orthorhombic Na$_{2}$MgCl$_{4}$ (space group Pbam)
functional: r2SCAN
Na phonon band center: 144 cm^-1
Mg phonon band center: 230 cm^-1
Cl phonon band center: 158 cm^-1

trigonal ordered Cs$_{0.5}$Rb$_{0.5}$Te$_{0.5}$Se$_{0.5}$ (space group P3m1)
functional: r2SCAN+rVV10
Cs phonon band center: 54 cm^-1
Rb phonon band center: 73 cm^-1
Te phonon band center: 76 cm^-1
Se phonon band center: 100 cm^-1

cubic BaPdSi (space group P2$_{1}$3)
functional: r2SCAN
Ba phonon band center: 83 cm^-1
Pd phonon band center: 123 cm^-1
Si phonon band center: 262 cm^-1

orthorhombic ZnGaSnSb$_{3}$ (space group Imm2)
functional: r2SCAN+rVV10
Zn phonon band center: 145 cm^-1
Ga phonon band center: 155 cm^-1
Sn phonon band center: 126 cm^-1
Sb phonon band center: 123 cm^-1

cubic Ca$_{3}$PI$_{3}$ (space group I4$_{1}$32)
functional: r2SCAN+rVV10
Ca phonon band center: 168 cm^-1
P phonon band center: 231 cm^-1
I phonon band center: 75 cm^-1

W2SeS3 (space group Pm)
functional: r2SCAN+rVV10
W phonon band center: 174 cm^-1
Se phonon band center: 205 cm^-1
S phonon band center: 337 cm^-1

monoclinic Cr(SO$_{4}$)F (space group C2/c)
functional: r2SCAN+U
Cr phonon band center: 321 cm^-1
S phonon band center: 697 cm^-1
O phonon band center: 533 cm^-1
F phonon band center: 331 cm^-1

CdIn4Sb4Se (space group R3m)
functional: r2SCAN+rVV10
Cd phonon band center: 86 cm^-1
In phonon band center: 117 cm^-1
Sb phonon band center: 123 cm^-1
Se phonon band center: 130 cm^-1

La6Pd13Zn4 (space group Im-3m)
functional: r2SCAN
La phonon band center: 98 cm^-1
Pd phonon band center: 108 cm^-1
Zn phonon band center: 136 cm^-1

ZnMnTi(PO4)3 (space group Cc)
functional: r2SCAN+U
Zn phonon band center: 129 cm^-1
Mn phonon band center: 292 cm^-1
Ti phonon band center: 336 cm^-1
P phonon band center: 641 cm^-1
O phonon band center: 506 cm^-1

beta′-Mg$_{9}$Si$_{5}$
functional: r2SCAN
phonon band center: 218 cm^-1
Debye characteristic temperature from the first moment of the phonon spectrum: 418 K
largest phonon DOS gap: 0 cm^-1
E$_{ZPE}$: 40.6 meV/atom
specific heat at constant volume at 298 K: 0.880 kJ/(kg K)

MnV3O8 (space group Cm)
functional: r2SCAN+U
phonon band center: 384 cm^-1
Debye characteristic temperature from the first moment of the phonon spectrum: 736 K
largest phonon DOS gap: 127 cm^-1
E$_{ZPE}$: 71.4 meV/atom
specific heat at constant volume at 298 K: 0.664 kJ/(kg K)

ZrAs2O7 (space group C2/c)
functional: r2SCAN
Zr phonon band center: 225 cm^-1
As phonon band center: 333 cm^-1
O phonon band center: 463 cm^-1

orthorhombic Ca$_{3}$CrN$_{3}$ (space group Cmcm)
functional: r2SCAN
Ca phonon band center: 213 cm^-1
Cr phonon band center: 311 cm^-1
N phonon band center: 431 cm^-1

triclinic MnTaO$_{4}$ (space group P$\bar{1}$)
functional: r2SCAN+U
Mn phonon band center: 272 cm^-1
Ta phonon band center: 174 cm^-1
O phonon band center: 461 cm^-1

AgAuGa2Te4 (space group I-4)
functional: r2SCAN+rVV10
phonon band center: 115 cm^-1
Debye characteristic temperature from the first moment of the phonon spectrum: 220 K
largest phonon DOS gap: 43 cm^-1
E$_{ZPE}$: 21.4 meV/atom
specific heat at constant volume at 298 K: 0.202 kJ/(kg K)